Simulation summary

La3YSb4 [Cmmm] / sX-LDA / density of states within about 0.4 eV of the Fermi level: 0.127 states/eV per atom
Fe13CoIr2 [P4/mmm] / PET-OMat-S (machine-learned potential) / volume: 12 Å³/atom
In4NP3 [Amm2], Ge substituting for In (next to 4 P), 1 in 16 / r²SCAN+D3(BJ) (remark: doubtful: it includes the strain energy of another functional's geometry) / substitution energy: -0.2 eV
GaAl2As3 [Pm], neutral arsenic vacancy defect (site 1 of 6), 24-atom cell / DFT (PBEsol) (remark: doubtful) / net spin moment of the cell: 0.257 μB / largest spin moment on one atom: 0.025 μB
In8Al15GeAs20Sb4 [P3m1] / HSE06 hybrid DFT (remark: doubtful) / largest spin moment on one atom: 0.082 μB
LaOAt, neutral astatine vacancy defect in a sheet, 24-atom cell / HSE06 hybrid DFT (remark: doubtful) / electron affinity: 2.9 eV
TaVO5 [Pmc2_1] / HSE06 hybrid DFT / calculated widest gap near the Fermi level: 2.926 eV / calculated gap between filled and empty levels: 2.926 eV
RuAl2 [Fddd], In substituting for Ru, 1 in 8 / r²SCAN+rVV10 / calculated gap between filled and empty levels: 0.000 eV